At the r2SCAN+rVV10 level, Cs2AgTaS4 (No. 70) shows a net magnetic moment μ of 0.0 μB/atom.